| Compound | Space group | Theory | Result |
|---|---|---|---|
| A15 Ta₃Ge | - | r2SCAN | volume 17.0 Å³ per atom |
| Mg₃SnBr₆Cl₂ | #164 | r2SCAN+rVV10 | formation energy -1.56 eV per atom |
| KSbCl₂F₂ | #15 | HSE06 | computed least direct gap 4.70 eV |
| AgOCN | #11 | r2SCAN+rVV10 | lowest optical vibration 29 cm⁻¹; highest vibration at Γ, with the longitudinal shift 2347 cm⁻¹; total width of the hyperbolic ranges 229 cm⁻¹ |